First-principles data

We ran DFT (PBEsol) on the band of the C-C stretch of CH3 bonded to C (mixed with the wag of CH2 bonded to C and Si; one mode per cell) at the reacting site after the step N-H* + Si(nPr)Cl3 → N-Si(nPr)Cl2* + HCl on β-Si3N4(0001) surface terminated with 6.0 NH2 and 6.0 NH per nm² (cell area 1.5 nm²) (remark: such values missed their lab check in r2SCAN+rVV10; the product may have lower forms) and found that its harmonic wavenumber is 1031 cm-1.

When the reaction Ru(dmbd)(CO)3 → Ru(CO)3* + dmbd* (Ru(dmbd)(CO)3 = tricarbonyl(2,3-dimethylbutadiene)ruthenium) at a full inhibitor layer of 3-hexyne (bound by hexyne → C6H9* + ½ H2; 2.7 per nm²), less one molecule per cell, on clean Cu(111) (lateral cell area 1.48 nm², under 10 Pa of gas) is calculated with transition-state theory on r²SCAN+rVV10 (remark: not checked against measurements; a by-product's leaving isn't counted; an unconfirmed saddle; the inhibitors move aside, over an unknown barrier; the product can fall back, so it assumes a further step that takes 1 s; with estimated vibrations), the log10 of the net rate per site in s⁻¹, ignoring competing reactions (150 °C) is -8.1, the log10 of the net rate per site in s⁻¹, ignoring competing reactions (250 °C) is -7.3 and the log10 of the net rate per site in s⁻¹, ignoring competing reactions (350 °C) is -7.6.

We ran harmonic transition-state theory on rev-vdW-DF2 on the reaction MoH2Cp2* → MoH2(Cp)* + (Cp)* on Mo(110) precovered with 11.4 H per nm² (surface cell area 1.75 nm²) (remark: this method missed its lab check on clean surfaces' barriers; an adsorbed state may be short-lived; may be too fast, as any rise to the separated fragments isn't counted) and found that its log10 of the forward rate constant in s⁻¹ (200 °C) is 12.0, its log10 of the forward rate constant in s⁻¹ (300 °C) is 12.1 and its log10 of the forward rate constant in s⁻¹ (400 °C) is 12.1.

When the reaction [C5H14NSi]* + AlCl3 → Cl* + [C5H14NSi]AlCl2* at a full inhibitor layer of (dimethylamino)trimethylsilane (bound by SiMe3(NMe2) → SiC5H14N* + ½ H2; 1.9 per nm²) on bare Ru(0001) (1.57 nm² cell) is calculated with rev-vdW-DF2//r²SCAN+rVV10 (remark: not checked against measurements; other bonds change too), the reaction energy (from the separated reactants to the adsorbed products) is -1.54 eV.

We ran B3LYP-D4/C-PCM on the aqueous cleavage of the Si-Si bond of SiHF-Si on an edge of a ten-atom cage cut from silicon and capped with H, as on a (100) face (a cluster model of silicon) by HF2⁻ (3 further explicit waters, etchant at 1 mol/L, associative path) (remark: this method missed its lab check; B3LYP-D4 and ωB97M-V disagree, so the saddle may be misplaced) and found that its Gibbs energy rise at 25 °C (between the two points that set ωB97M-V's barrier) is 97.4 kJ/mol.

We ran r²SCAN+rVV10 on wurtzite ZnO with Mg on 66.7% of the cation sites ((0001) film at +1% biaxial strain, one quasi-random Mg32Zn16O48 cell, lowest unconstrained path found for polarization reversal in 48 formula units) and found that its volume per cation site (at the transition state) is 23.61 Å³, its c/a ratio (at the transition state) is 1.532 and its calculated band gap (at the transition state) is 2.9 eV.

We ran PBE0-D3(BJ) on the gas-phase reaction POCl3 + NH3 → POCl2(NH2) + HCl and found that its magnitude of the transition state's imaginary frequency is 215 cm-1, its N-H distance in the transition state (breaking bond) is 1.070 Å, its P-Cl distance in the transition state (breaking bond) is 2.615 Å, its Cl-H distance in the transition state (forming bond) is 1.880 Å and its P-N distance in the transition state (forming bond) is 1.821 Å.

When the band of the O-H stretch of OH bonded to Mo and Zn (one mode per cell) at the reacting site after the step O-H* + MoO2Cl2 → O-MoO2Cl* + HCl on hydroxylated wurtzite ZnO(0001) surface at a bridging OH coverage of 5.6 nm⁻² (cell area 1.1 nm²) is calculated with DFT (PBEsol) (remark: not checked against measurements; the slab has an unscreened polarization field; the product may have lower forms; rough, from few k-points), the infrared intensity (per cell, summed over both in-plane directions) is 83 km/mol.